First-principles data

Crystal	Theory	Remark	Binding energy of the free neutral atom to the sheet (positive if bound) [eV]
interstitial S inside the layer in free-standing monolayer MoS2 (2H) under 2% biaxial compression	r²SCAN+rVV10	the same atoms are lower as another defect; not checked against measurements	-4.27